| crystal | symmetry | method | result |
|---|---|---|---|
| Ag2Cd2P3S9 | C2 | HSE | calculated minimum direct band gap 3.01 eV; mass per unit volume 3.51 g/cm3; energy above the convex hull of competing phases 4 meV/atom |
| ordered Hg0.25Zn0.75O | I-4m2, No. 119 | DD-r2SCANH with spin-orbit coupling | DD-r²SCANH direct–fundamental gap difference Eg,dir − Eg 0.18 eV |
| Cs17Pr18AgS36 (cesium praseodymium silver sulfide) | P3m1, No. 156 | HSEsol | cell volume per atom 30.8 Å³ per atom |
| TlGaF6 (thallium gallium fluoride) | R-3, No. 148 | an optimally tuned hybrid with spin-orbit coupling | calculated electronic band gap 7.29 eV |